Computed values

We ran LDA on NiCu4Al2 (R3m) and found that its density of states within about 0.4 eV of the Fermi level is 0.416 states/eV per atom. We ran PBEsol on Mg1 Pt1 Sc1(001) (Pnma) (16.5 Å film) and found that its work function is 3.43 eV. When C2 N2 Nb1 Zr3(112̄0) (P6̄m2) (7.9 Å film) is calculated with HSE06, the calculated band gap is 0.00 eV. We ran r2SCAN on neutral V_P in Mo1 Ni1 P2 Sr1 (I4̄m2) (25-atom cell) and found that its mean outward shift of the defect site's first shell of neighbours is -0.065 Å and its largest shift of a host atom is 0.290 Å. We ran HISS on a thin (101)-oriented layer of cadmium oxide (CdO) (about 10 Å thick, with Zn for the outermost Cd) and found that its calculated smallest direct gap is 2.911 eV. When Ag1 Ga1 Mg2 Se4 (I4̄2m) is calculated with HSE06, the energy of formation is -1.00 eV per atom. We ran PBEsol on C2 N3 O1 Zr6 (C2/m) and found that its bulk modulus is 244 GPa. We ran LDA on a neutral Se vacancy (next to 1 Cd and 3 Zn) in CdZn4Se2Te3 (Cm) (30-atom cell, from the pure elements) (remark: doubtful: it includes the strain energy of another functional's geometry) and found that its defect formation energy is 3.20 eV. We ran SevenNet-0 (machine-learned potential) on the (11-20) surface of TaSn2 (P6222) (3.6 Å film) and found that its surface energy is 0.58 J/m². When the (11-20) surface of RbZnP (P-6m2) (8.1 Å film) is calculated with HISS+SOC, the calculated smallest direct gap is 2.119 eV. We ran PET-MAD-S 1.6 (machine-learned potential) on ordered Hf₁.₅Ti₁.₅Si₂ (Amm2) and found that its volume is 16.6 Å³ per atom. We ran DD-RSH-CAM on Pb_Tl (site 1 of 2) in Br6 Ge1 Hg1 Tl2 (R3) (1 in 6) and found that its calculated gap between filled and empty levels is 0.000 eV. When vanadium at the hafnium position in Hf2 N6 Ti1 Zr3 (C2/m) (1 in 6) is calculated with r2SCAN, the substitution energy is 1.35 eV. We ran r2SCAN on Fe_Si in Sc5 Si3 (P6₃/mcm) (1 in 12) and found that its substitution energy is 3.12 eV. When the (110) surface of Y5RuIr4 (P4/mmm) (4.8 Å film) is calculated with PET-MAD-S 1.6 (machine-learned potential), the surface energy is 1.51 J/m². We ran PBEsol on Sb_Ge in Ge2 Hf3 (P4/mbm) (1 in 12) and found that its density of states within about 0.4 eV of the Fermi level is 0.641 states/eV per atom.